1. FeO6ScY2 (space group R3, No. 146): r²SCAN+U crystal density 5.05 g/cc
2. pyrochlore Cd2O7Ta2: HSE06 calculated VBM–CBM gap 3.6 eV; vs observed: band gap 3.35 eV